First-principles data

NiSi (MnP prototype), (110) twin boundary, H interstitial, energetically preferred site, 0.68 nm² of boundary area per solute atom / r2SCAN / smallest H-Ni spacing around the H solute: 1.66 angstrom / smallest H-Si spacing around the H solute: 1.89 angstrom / net Bader charge of the H solute: -0.29 e / V_Voronoi of the H solute: 7.5 Å^3
interstitial H solute at the [001] Σ5 (310) symmetric tilt grain boundary in C1 NiSi2, energetically preferred site, 0.92 nm² of boundary area per solute atom / r2SCAN / smallest H-Ni spacing around the H solute: 1.57 angstrom / smallest H-Si spacing around the H solute: 1.79 angstrom / net Bader charge of the H solute: -0.32 e / V_Voronoi of the H solute: 11.0 Å^3
interstitial H at the Σ3 (112)[1-10] symmetric tilt grain boundary in CsCl-type NiAl, most stable site, one solute atom per 0.80 nm² / r2SCAN / smallest H-Ni spacing around the H solute: 1.58 angstrom / smallest H-Al spacing around the H solute: 2.08 angstrom / net Bader charge of the H solute: -0.59 e / V_Voronoi of the H solute: 7.1 Å^3